Computed values

4H-SiC (space group #186), B at the C position adjacent to a vacant Si site (B_C–Va_Si), h site of Si, k site of C, net magnetization 1 μB in the 0 charge state and 2 μB in the -1 charge state, 0 charge state in a metastable structure
functional: HSE06
remark: the same atoms are lower as another defect; may be a broken-symmetry spin state; from an extrapolated curve; such barriers missed their lab check, and real ones can be far lower
classical barrier for hole capture at charge state -1 (configuration-coordinate diagram): 0.78 eV

beta-Si3N4 (space group P63/m), Al on Si's site next to Si on N's site, on the N site with 3 Si neighbours at a mean 1.73 Å, net spin 1 μB at charge +1 and 0 μB at charge 0
functional: HSE06
remark: one charge is never the lowest (negative U); the pair isn't bound at some charges; from an extrapolated curve; such barriers missed their lab check, and real ones can be far lower
classical activation energy for electron capture at charge +1, from the CC diagram: 2.08 eV